Formula & Space group & Functional & Remark & net magnetization [μ_B/atom] \\
\hline
K$_{2}$CaBeF$_{6}$ & Fm$\bar{3}$m, #225 & r2SCAN meta-GGA & - & 0.00 \\
CoNbI6 & Pc & r²SCAN+U+rVV10 & the magnetic order is undecided & 0.25 \\
Gd$_{2}$Co$_{3}$Ga & R$\bar{3}$m, #166 & r2SCAN meta-GGA & - & 2.33 \\
LaScOSe2 & Pnma & r²SCAN+rVV10 & - & 0.00 \\
MgMoB4 & P6/mmm & r2SCAN meta-GGA & - & 0.00 \\
KCu$_{2}$O$_{2}$ & Cmcm, #63 & r2SCAN meta-GGA & the magnetic order is undecided & 0.00 \\
ThTi$_{2}$Ge$_{2}$C & P4/mmm, #123 & r2SCAN meta-GGA & - & 0.00 \\
BaNiTiSeS$_{2}$ & Cmcm, #63 & r2SCAN meta-GGA & - & 0.02 \\
KNbF$_{6}$ & P4$_{2}$/mcm, #132 & DFT (PBE) & - & 0.00 \\
CrVTe$_{2}$I & Pnma, #62 & r2SCAN meta-GGA & - & 1.20 \\
Bi$_{2}$TiO$_{5}$ & I4mm, #107 & rev-vdW-DF2 & - & 0.00 \\
KSnF$_{5}$ & P4/mmm, #123 & r2SCAN meta-GGA & - & 0.00 \\